DFT results

Calculations on AgRb$_{3}$S$_{2}$ (space group #167) with r²SCAN+rVV10 shifted to the HSE06 gap yield a long-wavelength index of refraction of 1.87, a high-frequency dielectric constant of 3.50, a refractive index at 589 nm of 1.95, an optical birefringence (λ → ∞) of 0.186, a 589 nm birefringence of 0.220 and an Abbe number of 15.
Calculations on Ti$_{2}$LaSrO$_{6}$ (space group #7) with r²SCAN+U yield an average Sr Bader charge of 1.61 e, an average La Bader charge of 2.14 e, an average Ti Bader charge of 2.21 e and an average O Bader charge of -1.36 e.
Calculations on C6H8Be2F6N4 (space group C2/c) with r²SCAN+rVV10 yield a C 2p orbital occupancy per atom of 2.8, an occupied C 2p band centre relative to the VBM of -5.38 eV, a N 2p orbital occupancy per atom of 3.4, an occupied N 2p band centre relative to the VBM of -6.69 eV, a H 1s orbital occupancy per atom of 0.6 and an occupied H 1s band centre relative to the VBM of -7.84 eV.
Calculations on NbKS$_{2}$ (space group #194) with r²SCAN + SOC yield a spin splitting of the valence band of 0.00 meV, a linear-in-k valence-band spin-splitting parameter of 0.00 eV Å, a CB spin splitting of 0.00 meV and a conduction-band spin-splitting constant α of 0.00 eV Å.
With r2SCAN, we obtain for Y$_{6}$GeP$_{2}$Se$_{3}$ (space group #12) a C$_{44}$ of 80.0 GPa, a C$_{55}$ of 47.7 GPa, a C$_{66}$ of 43.6 GPa, a C$_{15}$ of 18.2 GPa, a C$_{25}$ of -8.6 GPa and a C$_{35}$ of -5.7 GPa.
Calculations on YCu4ZnGa2 (space group R-3m) with r2SCAN yield a K$_{0}$ of 105 GPa.
Calculations on CoAgSe$_{4}$ (space group #10) with r2SCAN yield a R at λ = 450 nm of 44 %, a R at λ = 550 nm of 46 %, a R at λ = 633 nm of 54 % and a R at λ = 650 nm of 55 %.
Calculations on AlInCa$_{2}$Se$_{5}$ (space group #36) with r²SCAN+rVV10 yield a VB1–VB2 splitting of 0.01 eV.